DFT results

BiSbTeSe₂ (R3m) by LDA => ΔH_mix relative to BiSbTe₃ (R3m) and BiSbSe₃ (R3m) -17.92 meV/atom, Hill shear modulus 27.45 GPa, E_VRH 68.47 GPa, C11 95.85 GPa, C12 25.88 GPa, C13 30.15 GPa